Computed values

NiGaO₃ (space group P-1, triclinic); r²SCAN+U (remark: Some of its fitted couplings may be false, so none of these values can be relied on); Neel temperature 27 K; mean field temperature 37 K; Curie Weiss temperature 15 K; magnon bandwidth 27 meV; fastest magnon speed 4.7 km/s; slowest magnon speed 2.3 km/s